DFT results

Si₂Ge₃C (Imm2), ε_biax = +1% in the (001) plane by HSE06 (remark: doubtful) => computed band gap 0.27 eV
GaYH₆ (R3̄m), (0001) in-plane biaxial strain of +2%, no out-of-plane cell relaxation by HSE06 => computed band gap 0.00 eV